First-principles data

formula & symmetry & system & method & remark & result & experiment \\
\hline
amorphous In-Zn oxide (In:Zn = 1:5) & - & Zn atom (bonded to 4 O; 3.67 Å from the defect) at an O vacancy holding one H (charge -1; as H on metal; the missing O was bonded to 2 In and 2 Zn; nearest metals Zn at 1.8 Å, Zn at 2.0 Å, In at 2.3 Å, In at 2.7 Å and Zn at 3.4 Å) & r2SCAN meta-GGA & such values missed their lab check; a learned potential made the glass; it may ionize in a larger cell; metals trap two of the electrons, and in HSE06 such forms are almost never as stable as charge +1 & zinc-67 quadrupolar coupling C_Q -11.1 MHz; asymmetry ηQ of the quadrupole coupling tensor 0.81 & - \\
hexagonal Co & P6_3/mmc & (30-32) slab, non-reconstructed, misoriented from (10-11), terraces capped by a narrowly spaced plane pair, energetically preferred edge termination at the PBEsol level, its lowest-coordination site being Co with 8 nearest neighbors & DFT (PBEsol) & not checked against measurements & vacuum work function 4.91 eV & Co (phase not stated): work function = 5 eV (clean surface in vacuum) \\
orthorhombic titanium silicide TiSi2 & Fddd & randomly placed Cl atoms on Si sites, 4% of Si sites, equivalent to 2.9 per 100 total lattice sites & DFT (PBEsol) & - & minimum Cl–Cl nearest-neighbor distance 2.76 Å; minimum Cl–Ti nearest-neighbor distance 2.44 Å; minimum Cl–Si nearest-neighbor distance 2.49 Å; minimum Ti–Ti nearest-neighbor distance 3.05 Å; minimum Ti–Si nearest-neighbor distance 2.47 Å; minimum Si–Si nearest-neighbor distance 2.37 Å & - \\
Se-substituted GaAlAs2 (P-4m2, 3.12% of As atoms replaced, dopant density 6.8×10²⁰ cm⁻³) & - & neutral dopants arranged periodically in an ordered alloy, fixed undoped r2SCAN cell, without spin-orbit interaction & r2SCAN meta-GGA & not checked against measurements & energy of the Γ valley above the CBM (undoped) 0.074 eV; doping shift ΔEΓ − ΔEc of the CB valley at Γ relative to the band edge -0.010 eV; Γ→M conduction valley energy at fraction 0.94 relative to the conduction band edge (undoped host) 0.304 eV; change upon doping in the energy offset from the CBM of the conduction valley at fractional position 0.94 on the path from Γ to M 0.021 eV & - \\